Calculated properties

Formula	Space group	System	Method	Remark	Result
monoclinic HfO2(001) after amination, with bridge-bonded NH2 at 3.8 nm⁻² and bridge-bonded OH at 3.8 nm⁻²	-	surface O atom (bonded to 2 Hf; accepting an H bond from N; 0.9 Å below the adsorbate-free surface's top heavy atom) beside reacted Hf(NMe2)4 (turned into C8H25HfN4 (with H from the slab, on N and O)), coverage 0.95 per nm²	r2SCAN on r2SCAN+rVV10 geometries	the surface is metastable, as it has a lower form; other products may be lower	Bader charge of O (ground state) -1.29 e; Bader charge of O (with the core hole, counting its charge) -0.78 e
α-Al2O3	R-3c	Ge on Al's site next to Y on Al's site, charge -1, atom: O with 2 Al at 1.80 to 1.92 Å, 1 Y at 2.05 Å and 1 Ge at 2.16 Å, 2.0 Å from the defect	DFT-r2SCAN	-	Bader charge of O (ground state) -1.53 e; change in the Bader charge of O (from the perfect crystal) 0.15 e
TMS-functionalized α-cristobalite SiO2(101) with 2.4 O-TMS and 2.4 OH per nm²	-	O atom (in a molecule with no bond to the surface; bonded to C and Hf) of intact adsorbed Hf(MeCp)2Me(OMe), coverage 0.61 per nm²	r2SCAN on r2SCAN+rVV10 geometries	one of several forms of this termination	Bader charge of O (ground state) -1.22 e; Bader charge of O (with the core hole, counting its charge) -0.72 e; adsorbate's gain of Bader electrons with the core hole (which overstates the charge transfer) 0.06
monoclinic zirconia	P2_1/c, No. 14	O-Hf pair (O_i–Hf_Zr), charge +2, atom: O with 2 O at 1.47 to 1.50 Å and 2 Zr at 2.29 to 2.60 Å, part of the defect	DFT-r2SCAN	-	Bader charge of O (ground state) -0.16 e
hydroxyl-terminated bixbyite In2O3(111) with 3.4 bridging OH groups per square nanometer	-	O atom (in HO2; bonded to H and O, and to In of the surface) of the adsorbed product of the step OH* + H2O2 → OOH* + H2O, coverage 0.56 per nm²	r2SCAN on r2SCAN+rVV10 geometries	the product may have lower forms; less sure, as electrons probably drifted into a level that the hole pulls down	Bader charge of O (with the core hole, counting its charge) -0.51 e; adsorbate's gain of Bader electrons with the core hole (which overstates the charge transfer) 0.39